Computed values

La2O3(0001) (hexagonal, hydroxylated, 10.0 OH/nm²), surface O atom (bonded to H and 2 La; accepting an H bond from O; 0.2 Å above the adsorbate-free surface's top heavy atom) beside the adsorbed product of the step O-Ta(NMe2)4* + H2O → O-Ta(NMe2)3(OH)* + HNMe2 (earlier: Ta(NMe2)5 binds at O-H and loses NMe2 as HNMe2), coverage 0.83 per nm²; r2SCAN ΔSCF on r2SCAN+rVV10 geometries (remark: its lab check passed, but had no case like this; one of several forms of this termination; the surface is metastable, as it has a lower form; the product may have lower forms; a little less sure, as it converged slowly); EB(O 1s) (adsorbate-free surface E_vac = 0, calibrated to one experimental line) 534.44 eV